Simulation summary

Task: estimate the DFT-HSE06 result for trigonal BaIr2AsP (P3_1).
Answer: theoretical band-gap energy 0.37 eV